First-principles data

PBEsol ΔSCF on r2SCAN geometries gives the (N_S + V_S) complex in 2H-S2W (P63/mmc) (2H polytype, at the measured lattice, charge -1, atom: S with 3 W at 2.37 to 2.39 Å, 3.2 Å from the defect) (remark: such values missed their lab check, which had only other elements) a ΔBE(S 2p) vs. defect-free bulk of -0.54 eV.
r2SCAN ΔSCF predicts that the (S_O + Sn_Si) complex in quartz (O2Si) (P3221) (charge 0, atom: S with 1 Si at 2.08 Å and 1 Sn at 2.31 Å, part of the defect) (remark: such values missed their lab check, which had only other elements) has a S 2p core-level binding energy shift relative to substitutional S on the O site in charge state 0 of 0.25 eV, an initial-state contribution to the S 2p core-level shift relative to substitutional S on the O site in charge state 0 of 0.56 eV and a core-hole screening contribution to the S 2p binding-energy shift with respect to substitutional S_O with charge 0 of -0.31 eV.